Task: estimate the HSE06 result for phosphorus-site germanium (Ge_P) in cubic AlP (charge -1).
Answer: d(Ge–Al) for the 4 closest Al atoms 2.39 Å and harmonic germanium–aluminum stretch constant for the 4 closest aluminum atoms 8.1 eV/Å²